vdW-DF3-opt2 predicts that Zr4CoNi3Bi4 in P-43m, #215 (remark: doubtful) has a ΔH_mix relative to ZrNiBi (F-43m) and ZrCoBi (F-43m) of -3.480 meV/atom.